| Compound | Space group | Functional | Result |
|---|---|---|---|
| NbPd₂Al intermetallic | No. 123 | SevenNet-0 (machine-learned potential) | average volume per atom 15.6 Å³/atom |
| cobalt palladium carbide (Co₃PdC) | No. 221 | AM05+SOC | electronic DOS in a window of about ±0.2 eV centered on the Fermi energy 1.412 states/eV per atom; highest spin magnetic moment among all atomic sites 1.258 Bohr magnetons; magnitude of the largest atomic orbital magnetic moment 0.070 Bohr magnetons |